DFT results

* tetragonal Cu4Y2Sb5 (space group I4/mmm): PET-OMAD-S (machine-learned potential) mean atomic volume 20.7 Å³ per atom
* orthorhombic Mn4HfTi3 (space group Fmmm): DFT-PBEsol (remark: doubtful: the average over energy may be far from the value at the Fermi level itself, and can even change the other way) DOS near E_F (about ±0.4 eV) 1.187 states/eV per atom
* hexagonal InRuGd2 (space group P6_3cm): PBE+U formation energy -0.32 eV/atom
* orthorhombic Ga5Ru2Ba (space group Immm): SevenNet-l3i5 (machine-learned potential) (remark: doubtful: it relaxed to a cell whose proportions differ from the given one's by over 8%) lowest Γ-point phonon frequency excluding acoustic modes (imaginary reported as negative) -55.11 cm⁻¹
* tetragonal PbPd5P (space group P4/mmm): vdW-DF3-opt2 formation energy -0.40 eV/atom
* C4H7BrINTe2 (space group Cc): DFT-HSE06 (remark: doubtful) effective mass of electrons 3.99 m_0
* monoclinic Zr2SiGe3 (space group C2), in the unit cell of Ti2SiGe3: DFT-PBEsol DOS near E_F (about ±0.2 eV) 0.293 states/eV per atom
* tetragonal CHN (space group I4mm), at 1.5 GPa: HSE06+D3 computed bandgap energy 8.07 eV
* Na3Ba3As2Bi (space group P-62m), at 4.5 GPa: DFT-HSE06 ΔV/V_0 -11.09 %
* triclinic C24H12B2N4S4 (space group P-1), pressurized to 1.5 GPa: r2SCAN+D3(BJ) (remark: without LO-TO splitting) ω_max(Γ) 3232 cm⁻¹
* Pb4Sn2S3Se3 (space group Cm), -1% biaxial strain in the (100) plane: PET-OMAD-S (machine-learned potential) mean atomic volume 26.2 Å³ per atom
* rhombohedral Mg3Be2Se2Te3 (space group R3m): MGGAC (remark: doubtful) effective mass of electrons 0.31 m_0